{"compound": "La2AlSi2", "space_group": "Immm", "method": "MACE-MPA-0 (machine-learned potential)", "bulk modulus [GPa]": 67}
{"compound": "LuMgSn2", "space_group": "P4/nmm", "method": "r²SCAN", "bulk modulus [GPa]": 61}
{"compound": "Nb4AgAlC2", "space_group": "P-6m2", "method": "PET-OMat-S (machine-learned potential)", "bulk modulus [GPa]": 153}
{"compound": "In3Al2N2Sb3", "space_group": "R3m", "method": "MACE-MPA-0 (machine-learned potential)", "bulk modulus [GPa]": 56}